First-principles data

formula & symmetry & theory & result \\
\hline
Ir4PdAl5 & P4/mmm & DFT (r2SCAN) & interband imaginary permittivity ε″ at 0.5 eV 29; interband imaginary permittivity ε″ at 0.75 eV 24; interband imaginary permittivity ε″ at 1 eV 42; interband imaginary permittivity ε″ at 1.25 eV 32; interband imaginary permittivity ε″ at 1.5 eV 19; interband imaginary permittivity ε″ at 2 eV 12 \\
In$_2$Au$_2$La & P4/nmm & DFT (r2SCAN) & interband imaginary permittivity ε″ at 0.5 eV 59; interband imaginary permittivity ε″ at 0.75 eV 33; interband imaginary permittivity ε″ at 1 eV 26; interband imaginary permittivity ε″ at 1.25 eV 18; interband imaginary permittivity ε″ at 1.5 eV 21; interband imaginary permittivity ε″ at 2 eV 14 \\
Ga$_2$AgMg$_3$ & P4/mmm & DFT (r2SCAN) & interband imaginary permittivity ε″ at 3 eV 11; interband imaginary permittivity ε″ at 5 eV 2.2 \\
CaYAu5Ga2 & P4/mmm & DFT (r2SCAN) & interband imaginary permittivity ε″ at 3 eV 9.3; interband imaginary permittivity ε″ at 5 eV 5.3 \\
AlCu$_2$Mg$_3$La$_2$ & Cm & DFT (r2SCAN) & interband imaginary permittivity ε″ at 0.5 eV 60; interband imaginary permittivity ε″ at 0.75 eV 43; interband imaginary permittivity ε″ at 1 eV 39; interband imaginary permittivity ε″ at 1.25 eV 34; interband imaginary permittivity ε″ at 1.5 eV 32; interband imaginary permittivity ε″ at 2 eV 25 \\
NiFe$_2$Si & F$\bar{4}$3m & DFT (r2SCAN) & interband imaginary permittivity ε″ at 0.5 eV 11; interband imaginary permittivity ε″ at 0.75 eV 3.9; interband imaginary permittivity ε″ at 1 eV 15; interband imaginary permittivity ε″ at 1.25 eV 18; interband imaginary permittivity ε″ at 1.5 eV 20; interband imaginary permittivity ε″ at 2 eV 19 \\
PtCa$_4$N & C2/c & DFT (r2SCAN) & interband imaginary permittivity ε″ at 3 eV 5.3; interband imaginary permittivity ε″ at 5 eV 4.5 \\
Ga$_3$Pd$_2$Ca$_4$ & C2/m & DFT (r2SCAN) & interband imaginary permittivity ε″ at 0.5 eV 74; interband imaginary permittivity ε″ at 0.75 eV 48; interband imaginary permittivity ε″ at 1 eV 38; interband imaginary permittivity ε″ at 1.25 eV 27; interband imaginary permittivity ε″ at 1.5 eV 18; interband imaginary permittivity ε″ at 2 eV 13 \\
Ta3W2Mo & Cmmm & DFT (r2SCAN) & interband imaginary permittivity ε″ at 3 eV 18; interband imaginary permittivity ε″ at 5 eV 21 \\
Pd$_2$La$_3$Si$_3$ & Cmcm & DFT (r2SCAN) & interband imaginary permittivity ε″ at 0.5 eV 43; interband imaginary permittivity ε″ at 0.75 eV 41; interband imaginary permittivity ε″ at 1 eV 25; interband imaginary permittivity ε″ at 1.25 eV 21; interband imaginary permittivity ε″ at 1.5 eV 17; interband imaginary permittivity ε″ at 2 eV 14 \\
CuNi & P$\bar{6}$m2 & DFT (r2SCAN) & interband imaginary permittivity ε″ at 0.5 eV 54; interband imaginary permittivity ε″ at 0.75 eV 44; interband imaginary permittivity ε″ at 1 eV 35; interband imaginary permittivity ε″ at 1.25 eV 30; interband imaginary permittivity ε″ at 1.5 eV 28; interband imaginary permittivity ε″ at 2 eV 21 \\
La2Ag2In & P4/mbm & DFT (r2SCAN) & interband imaginary permittivity ε″ at 3 eV 11; interband imaginary permittivity ε″ at 5 eV 4.3 \\
Pd$_9$Mg$_2$Sc & P4/mmm & DFT (r2SCAN) & interband imaginary permittivity ε″ at 0.5 eV 56; interband imaginary permittivity ε″ at 0.75 eV 32; interband imaginary permittivity ε″ at 1 eV 20; interband imaginary permittivity ε″ at 1.25 eV 17; interband imaginary permittivity ε″ at 1.5 eV 17; interband imaginary permittivity ε″ at 2 eV 22 \\
Rh$_5$MnTi$_4$ & P4/mmm & DFT (r2SCAN) & interband imaginary permittivity ε″ at 0.5 eV 62; interband imaginary permittivity ε″ at 0.75 eV 34; interband imaginary permittivity ε″ at 1 eV 26; interband imaginary permittivity ε″ at 1.25 eV 23; interband imaginary permittivity ε″ at 1.5 eV 20; interband imaginary permittivity ε″ at 2 eV 17 \\
Sn$_3$La$_5$Cl & P6$_3$/mcm & DFT (r2SCAN) & interband imaginary permittivity ε″ at 3 eV 10; interband imaginary permittivity ε″ at 5 eV 9.3 \\
Sc2Mg2Hf3 & Cmmm & DFT (r2SCAN) & interband imaginary permittivity ε″ at 0.5 eV 95; interband imaginary permittivity ε″ at 0.75 eV 66; interband imaginary permittivity ε″ at 1 eV 51; interband imaginary permittivity ε″ at 1.25 eV 34; interband imaginary permittivity ε″ at 1.5 eV 28; interband imaginary permittivity ε″ at 2 eV 16 \\
PtAcH$_2$ & R$\bar{3}$m & DFT (r2SCAN) & interband imaginary permittivity ε″ at 3 eV 1.1; interband imaginary permittivity ε″ at 5 eV 4.1 \\
Rh$_2$TiZr$_3$ & P4mm & DFT (r2SCAN) & interband imaginary permittivity ε″ at 3 eV 16; interband imaginary permittivity ε″ at 5 eV 11 \\
Ti10Ga3Sb3 & P-62m & DFT (r2SCAN) & interband imaginary permittivity ε″ at 3 eV 11; interband imaginary permittivity ε″ at 5 eV 9.5 \\
AlZnCuY & F$\bar{4}$3m & DFT (r2SCAN) & interband imaginary permittivity ε″ at 0.5 eV 0.96; interband imaginary permittivity ε″ at 0.75 eV 4.0; interband imaginary permittivity ε″ at 1 eV 6.0; interband imaginary permittivity ε″ at 1.25 eV 9.1; interband imaginary permittivity ε″ at 1.5 eV 16; interband imaginary permittivity ε″ at 2 eV 30 \\
AgAu2 & Cmcm & DFT (r2SCAN) & interband imaginary permittivity ε″ at 0.5 eV 56; interband imaginary permittivity ε″ at 0.75 eV 26; interband imaginary permittivity ε″ at 1 eV 11; interband imaginary permittivity ε″ at 1.25 eV 5.0; interband imaginary permittivity ε″ at 1.5 eV 2.8; interband imaginary permittivity ε″ at 2 eV 1.2 \\
Al$_2$Pd$_2$Ti$_3$ & R$\bar{3}$m & DFT (r2SCAN) & interband imaginary permittivity ε″ at 0.5 eV 57; interband imaginary permittivity ε″ at 0.75 eV 51; interband imaginary permittivity ε″ at 1 eV 33; interband imaginary permittivity ε″ at 1.25 eV 29; interband imaginary permittivity ε″ at 1.5 eV 25; interband imaginary permittivity ε″ at 2 eV 20 \\
PtBiS & P2$_1$3 & DFT (r2SCAN) & interband imaginary permittivity ε″ at 3 eV 14; interband imaginary permittivity ε″ at 5 eV 10 \\
GaPt$_7$Pd$_2$Sb$_2$ & Cmmm & DFT (r2SCAN) & interband imaginary permittivity ε″ at 3 eV 17; interband imaginary permittivity ε″ at 5 eV 7.5 \\
Rh$_4$MgCa$_2$P$_3$ & P$\bar{4}$m2 & DFT (r2SCAN) & interband imaginary permittivity ε″ at 3 eV 9.6; interband imaginary permittivity ε″ at 5 eV 5.0 \\
Y3Sc3CuTe2 & P-62m & DFT (r2SCAN) & interband imaginary permittivity ε″ at 3 eV 9.9; interband imaginary permittivity ε″ at 5 eV 6.1 \\
In$_4$Mg$_6$Sr & P$\bar{6}$m2 & DFT (r2SCAN) & interband imaginary permittivity ε″ at 3 eV 9.9; interband imaginary permittivity ε″ at 5 eV 2.0 \\
Rh$_2$Ge & Pnma & DFT (r2SCAN) & interband imaginary permittivity ε″ at 0.5 eV 69; interband imaginary permittivity ε″ at 0.75 eV 44; interband imaginary permittivity ε″ at 1 eV 45; interband imaginary permittivity ε″ at 1.25 eV 42; interband imaginary permittivity ε″ at 1.5 eV 36; interband imaginary permittivity ε″ at 2 eV 23 \\
Hf$_7$Sc & Immm & DFT (r2SCAN) & interband imaginary permittivity ε″ at 3 eV 16; interband imaginary permittivity ε″ at 5 eV 8.3 \\
Zn$_2$Ni$_2$Sr & I4/mmm & DFT (r2SCAN) & interband imaginary permittivity ε″ at 3 eV 11; interband imaginary permittivity ε″ at 5 eV 2.1 \\
GaSr$_2$Si$_3$ & Pmm2 & DFT (r2SCAN) & interband imaginary permittivity ε″ at 0.5 eV 37; interband imaginary permittivity ε″ at 0.75 eV 39; interband imaginary permittivity ε″ at 1 eV 30; interband imaginary permittivity ε″ at 1.25 eV 13; interband imaginary permittivity ε″ at 1.5 eV 7.5; interband imaginary permittivity ε″ at 2 eV 4.0 \\
CoMgY$_2$ & P4/mmm & DFT (r2SCAN) & interband imaginary permittivity ε″ at 3 eV 9.8; interband imaginary permittivity ε″ at 5 eV 6.8 \\